Simulation summary

1. TiO2 (space group No. 154), cell parameters taken from SnO2: DFT-PBEsol average distance from each atom to its closest neighbor 1.803 Å, average distance from the Ti site to its 4 nearest neighbors 1.810 Å
2. TiSiO4 (space group No. 216), cell parameters taken from HfSiO4: DFT-PBEsol average distance from each atom to its closest neighbor 1.714 Å, average distance from the Ti site to its 4 nearest neighbors 1.868 Å